r²SCAN predicts that a vacancy of Al next to a vacancy of O in theta-Al2O3 (C2/m) (in its lowest form at each charge) (remark: not checked against measurements) has a ΔV_rel (q = +1, EF = EV) of -1.7 Å^3 and a ΔV_rel (q = +1, EF = EC) of 5.5 Å^3. HSE06 predicts that an interstitial H atom in hexagonal germanium dioxide (minimum-energy geometry along the jump path) (remark: a rival form or path lies close; not checked against measurements) has a ΔV_rel (q = +1, EF = EV) of -1.4 Å^3 and a ΔV_rel (q = +1, EF = EC) of 7.5 Å^3. r²SCAN predicts that a Zr-on-Al antisite in zirconium trialuminide (Al3Zr) (No. 139) (D0_23 phase, Wyckoff position with multiplicity 4 and point symmetry mmm.) has a relaxation volume in a 128-site supercell of 12.5 Å^3 and a Bader charge on the Zr antisite of 0.68 e. GGA-PBEsol gives substitutional Sc in α-cobalt (remark: the same calculation in RPBE missed its lab check) a relaxation volume of 6.8 Å^3, a slope of the defect formation energy versus biaxial strain in the (001) plane (tensile positive) of -127 meV/% and a strain coefficient of the formation energy for uniaxial stress along [100], tension positive of -37 meV/%. DD-r2SCAN predicts that a Cu-on-Si substitution in β-silicon carbide (lowest-energy structure taken separately for each charge) (remark: the spin is unsure; not checked against measurements) has a ΔV_rel (q = +1, EF = EV) of 2.8 Å^3, a ΔV_rel (q = +1, EF = EC) of 2.5 Å^3, a change in formation energy per unit tensile biaxial strain in the (001) plane for charge state +1 with the Fermi level at the valence band maximum of -55 meV/%, a strain derivative of the defect formation energy for uniaxial stress along [110] (tensile strain positive), charge state +1, EF at the VBM, minimum over defect orientations of -52 meV/% and an upper limit over orientations of the formation energy vs. tensile strain slope, uniaxial stress along [110], charge +1, Fermi energy at the valence band edge of -6 meV/%. r²SCAN predicts that a Sc-on-In substitution in bixbyite indium oxide (No. 206) (lowest-energy structure taken separately for each charge) (remark: not checked against measurements) has a relaxation volume of the defect with charge 0 of -2.8 Å^3, a (dE_f/dε_∥)_min over orientations, (001) biaxial strain, tension positive, q = 0 of 26 meV/%, an upper bound over defect orientations of the formation energy change per unit tensile biaxial strain in the (001) plane, defect charge 0 of 33 meV/%, a strain sensitivity of the defect formation energy under [110] uniaxial tensile stress, signed minimum over orientations (q = 0) of 9 meV/% and a highest slope of formation energy vs. tensile strain among defect orientations, uniaxial stress along [110], charge 0 of 13 meV/%. DD-r2SCAN predicts that substitutional B neighboring an interstitial Co atom in diamond cubic silicon (No. 227) (lowest-energy structure taken separately for each charge) has a relaxation volume of the defect with charge 0 of -13.5 Å^3, a formation energy sensitivity to equibiaxial tensile strain in the (001) plane for the defect with charge 0, ∂E_form/∂ε of 105 meV/%, a strain sensitivity of the defect formation energy under [110] uniaxial tensile stress, signed minimum over orientations (q = 0) of 38 meV/% and a highest slope of formation energy vs. tensile strain among defect orientations, uniaxial stress along [110], charge 0 of 61 meV/%. DD-r2SCAN predicts that interstitial Zr in C (Fd-3m) (in the lowest form on its migration path) (remark: depends on the cell's size; the same calculation in r2SCAN missed its lab check) has a relaxation volume of the defect with charge 0 of 27.6 Å^3. DD-r2SCAN gives a Zn-on-Ga substitution in wurtzite gallium nitride (No. 186) (lowest-energy structure taken separately for each charge) (remark: not checked against measurements) a ΔV_rel (q = -1, EF = EV) of 1.9 Å^3, a ΔV_rel (q = -1, EF = EC) of -4.1 Å^3, a change in formation energy per unit tensile biaxial strain in the (001) plane for charge state -1 with the Fermi level at the valence band maximum of -11 meV/% and a strain coefficient of the formation energy for uniaxial stress along [100], tension positive, charge state q = -1, EF = VBM of -4 meV/%. HSE06 predicts that a Cr-on-Al substitution in wurtzite aluminum nitride (lowest-energy structure taken separately for each charge) (remark: not checked against measurements) has a ΔV_rel (q = +1, EF = EV) of 0.6 Å^3, a ΔV_rel (q = +1, EF = EC) of 7.6 Å^3, a change in formation energy per unit tensile biaxial strain in the (001) plane for charge state +1 with the Fermi level at the valence band maximum of 73 meV/% and a strain coefficient of the formation energy for uniaxial stress along [100], tension positive, charge state q = +1, EF = VBM of 26 meV/%. HSE06 predicts that an interstitial F atom in HZO (HfZrO4) (No. 7) (atomically ordered alloy, minimum-energy site along the migration pathway) (remark: a rival form or path lies close; not checked against measurements) has a ΔV_rel (q = -1, EF = EV) of 5.8 Å^3 and a ΔV_rel (q = -1, EF = EC) of 4.1 Å^3. HSE06 predicts that a Mg-on-Si substitution in beta-silicon nitride (No. 176) (lowest-energy structure taken separately for each charge) (remark: not checked against measurements) has a ΔV_rel (q = -1, EF = EV) of 10.0 Å^3 and a ΔV_rel (q = -1, EF = EC) of 7.8 Å^3.